With PBEsol, we obtain for the band of the Ti-N stretch of N bonded to Hf and five Ti (mixed with the motion of the slab's own bonds; one mode per cell) at the reacting site after the step HfCl4 → HfCl3* + Cl* on bare (100) facet of TiN (cell covering 1.2 square nanometres) (remark: such values missed their lab check in r2SCAN+rVV10; the product may have lower forms) a harmonic frequency of 470 cm-1.
With DD-r2SCAN, we obtain for O on N's site next to a vacancy of N in β-Si3N4 in P63/m (on the N site with 3 Si neighbours at a mean 1.73 Å and the N site with 3 Si neighbours at a mean 1.74 Å, net spin 1 μB at charge -1 and 0 μB at charge -2) (remark: such barriers missed their lab check, and real ones can be far lower) a Marcus barrier for electron capture in charge state -1 of 0.34 eV.
With HSE06-D3(BJ)//r2SCAN+rVV10, we obtain for the reaction O-SnMe(NMe2)2* + H2O → O-SnMe(NMe2)(OH)* + HNMe2 (co-reactant's ligand exchange; following O-H* + SnMe(NMe2)3 → O-SnMe(NMe2)2* + HNMe2; the grafted Sn is bonded to one O of the surface) on hydroxylated In₂O₃ (bixbyite) (111), 3.4 bridging OH/nm^2 (cell cross-section 1.78 nm² parallel to the surface) (remark: not checked against measurements) an adsorption energy prior to reaction, negative for binding of -0.92 eV, an energy change on going from the separated reactants to the separated products of -0.25 eV, a reaction energy to the adsorbed product state, referenced to the separated reactants, before desorption of -0.64 eV and a desorption energy of the gaseous product of 0.38 eV.
Calculations on the reaction Ta-N + CH3OH → Ta-OCH3 + H-N of one molecule with one Ta-N bond in Ta₃N₅ (amorphous) (at one 1.91 Å bond picked for a low product, with the attacked Ta bonded to 6 N, and the leaving N to 3 Ta at angles of 95° and 112° to the bond, before the molecule comes) with r2SCAN+rVV10 (remark: a learned potential made the glass) yield a Bader charge on Ta at the site of attack of 2.51 e and a Bader charge on the leaving N atom of -1.52 e.